Calculations on CaPd₃Ge [Imma, orthorhombic] (in the BaPd₃Ge lattice) with DFT-r2SCAN yield a calculated band gap of 0.00 eV.

With OFR2, we obtain for ordered In₀.₅Ga₁.₅NAs [Cmm2, orthorhombic] a calculated band gap of 0.00 eV.

With DFT-PBEsol, we obtain for NbW₂Pt₂Al₄ [C222, orthorhombic] a calculated band gap of 0.00 eV.

Calculations on ordered Sn₀.₇₅Si₀.₂₅ [Imm2, orthorhombic] (under 0.5 GPa pressure) with SOGGA yield a calculated band gap of 0.00 eV.

With DFT-HSE06, we obtain for ZnTe [P6₄22, hexagonal] ((11-20)-plane biaxial strain: -3.6%, cell clamped out of plane) a calculated band gap of 1.49 eV. In experiments on unstrained ZnTe (F-43m), the band gap is 2.3 eV (bulk).

With DFT-PBEsol, we obtain for Ca2Co3Au [R-3m] a calculated band gap of 0.00 eV.

With DFT-PBEsol, we obtain for HfMoSn2S8 [C2/m] (+0.8% biaxial strain in the (001) plane) a calculated band gap of 0.00 eV.

With WC, we obtain for ordered Rb₁.₅K₀.₅ZnPb [Pm, monoclinic] a calculated band gap of 0.22 eV.

Calculations on CoIr₂In₃ [P-3m1, trigonal] (in the CoNi₂In₃ lattice) with HSEsol yield a calculated band gap of 0.00 eV.

With GW (G₀W₀@HSE06), we obtain for Ga₂Se₂Te [I4₁md, tetragonal] ((001)-plane biaxial strain: +1.5%, cell clamped out of plane) a calculated band gap of 3.21 eV.

With vdW-DF-cx, we obtain for MgMnSTe [P4/mmm, tetragonal] (remark: not the ground state) a calculated band gap of 0.00 eV.

Calculations on Zn3NbAu4 [P4/mmm] with DFT-r2SCAN yield a calculated band gap of 0.00 eV.

With DFT-r2SCAN, we obtain for Al₇As₃Sb₄ [R3, rhombohedral] (in the Ga₇As₃Sb₄ lattice) a calculated band gap of 1.53 eV.

Calculations on Mg₅ZrTa₃ [C2, monoclinic] with DFT-HSE06 yield a calculated band gap of 0.00 eV.

With DFT-PBEsol, we obtain for Ta₂NbMo₅ [I4/mmm, tetragonal] a calculated band gap of 0.00 eV.

Calculations on C12H16Cl2AuN4O2 [P-1] (-1.6% biaxial strain in the (001) plane) with GAM yield a calculated band gap of 0.00 eV.

With DFT-HSE06, we obtain for Cs₃NbO₄ [Imm2, orthorhombic] ((001)-plane biaxial strain: -0.75%) a calculated band gap of 4.79 eV.

With WC, we obtain for Rb₂InGaAs₂O [Cm, monoclinic] a calculated band gap of 0.86 eV.

With DFT-HSE06, we obtain for Cs₂HAuCl₆ [I4/mmm, tetragonal] a calculated band gap of 2.92 eV.

With HSE06+D3(BJ), we obtain for TaSn2Pt2Se10 [P-3m1] (+1.6% uniaxial strain along [1-100]) a calculated band gap of 0.00 eV.

With DFT-HSE06, we obtain for Ag₃TlZrS₄ [P-43m, cubic] ((001)-plane biaxial strain: +1%, cell clamped out of plane) a calculated band gap of 2.86 eV.

Calculations on RuNiPd₄ [Amm2, orthorhombic] with DFT-r2SCAN yield a calculated band gap of 0.00 eV.

With DD-r2SCANH, we obtain for Li2TlAsS4 [I-42m] (+1% biaxial strain in the (100) plane) a calculated band gap of 2.76 eV.

With DFT-HSE06, we obtain for NaScAs2O7 [C2] a calculated band gap of 5.81 eV.

With DD-PBE0, we obtain for Rb₄WO₅ [I4, tetragonal] a calculated band gap of 5.96 eV.

Calculations on HfSi₃C₄ [Amm2, orthorhombic] (Amm2 site ordering) with GW (G₀W₀@r2SCAN) yield a calculated band gap of 1.66 eV.

Calculations on ordered Cs₀.₄Na₀.₂Li₀.₄Br [P1, triclinic] (uniaxial ε_[100] = +3%, ε⊥ = 0) with GW (G₀W₀@r2SCAN) yield a calculated band gap of 6.76 eV.

Calculations on BiIn₅S₂Te₇ [Cm, monoclinic] (in the BiSb₅S₂Te₇ lattice) with HSE06+D3(BJ) yield a calculated band gap of 0.59 eV.

With DFT-HSE06, we obtain for Mg₂Zn₅O₇ [Imm2, orthorhombic] (Imm2-ordered, unlike-pair fraction 29%) a calculated band gap of 2.81 eV.

Calculations on Al₄NP₂Sb [Pmm2, orthorhombic] with DFT-r2SCAN yield a calculated band gap of 0.00 eV.

With mBEEF, we obtain for Ti₃Mo₃C₄ [P3m1, trigonal] a calculated band gap of 0.00 eV.

Calculations on ordered Zn₀.₂₅Hg₀.₇₅P₂ [C2/m, monoclinic] ((100)-plane biaxial strain: -0.75%) with HSE06+D3(BJ) yield a calculated band gap of 0.00 eV.